First-principles data

Compound	Symmetry	Method	Result	experiment
Y4AgHg2Ga	R-3m	MACE-MPA-0 (machine-learned potential)	lowest ω_opt(Γ) (< 0 if imaginary) 44.25 1/cm	-
AlSb	Pa-3	LDA	calculated band gap 0.00 eV	AlSb (zincblende, F-43m): band gap 1.62 eV